Computed values

Formula & Space group & Functional & Formation energy from the elements [eV atom⁻¹] & lab value \\
\hline
tetragonal NiRh$_{4}$AuGa$_{2}$ & P4/mmm & r²SCAN & -0.30 & - \\
orthorhombic Cs$_{2}$Pa$_{2}$S$_{5}$ & Cmce & r²SCAN+rVV10 & -1.85 & - \\
tetragonal HfTiAg$_{2}$Ge$_{4}$ & P4mm & r²SCAN & -0.24 & - \\
rhombohedral La$_{2}$MnAl$_{3}$ & R$\bar{3}$m & r²SCAN & -0.45 & - \\
orthorhombic YFeC$_{2}$ & Amm2 & r²SCAN & -0.28 & - \\
trigonal Ba$_{2}$Mg$_{12}$Al$_{7}$ & P$\bar{3}$ & r²SCAN & -0.03 & - \\
KDy(SeO4)2 & P-3 & r²SCAN & -1.69 & - \\
Cu3(PO4)2 & P21/c & r²SCAN & -1.63 & Cu3(PO4)2 (P-1): formation enthalpy = -2231.4 kJ/mol, or -1.779 eV/atom (298 K) \\
cubic ZrCo$_{4}$In & F$\bar{4}$3m & r²SCAN & -0.17 & - \\
triclinic TiV$_{5}$(PO$_{4}$)$_{6}$ & P1 & r²SCAN+U & -2.59 & - \\
tetragonal Ta$_{3}$W$_{2}$Ru & P4/mmm & r²SCAN & -0.25 & - \\
triclinic C$_{11}$H$_{12}$Cl$_{3}$N$_{2}$O$_{2}$PS & P$\bar{1}$ & r²SCAN+rVV10 & -0.25 & - \\
orthorhombic TaCoIrPt & Pmmm & r²SCAN & -0.57 & - \\
CsRb2AcF6 & C2/m & r²SCAN & -3.48 & - \\
tetragonal Ca$_{2}$CrPt$_{4}$Ge$_{3}$ & P$\bar{4}$m2 & r²SCAN & -0.78 & - \\
monoclinic MgCrF$_{5}$ & C2/c & r²SCAN+U & -3.34 & - \\